Within r²SCAN+rVV10 with HSE06 band edges, orthorhombic ruthenium diarsenide (101) contacted by tetragonal titanium aluminide (001) (remark: this method failed a lab check: a barrier's change between two metals on one substrate) is found to have a barrier height Φ_Bn of 0.172 eV and a barrier height Φ_Bp of 0.826 eV.

Within r²SCAN+rVV10, the molybdenum(110)/TaN-terminated tantalum nitride (101̄1) (tungsten carbide type) interface is found to have a work of separation of 4.46 J m⁻², a W_adh (upper limit 2 × metal surface energy) of 4.46 J m⁻², a contact angle θ of 71.1 ° and an interfacial distance of 2.02 Å.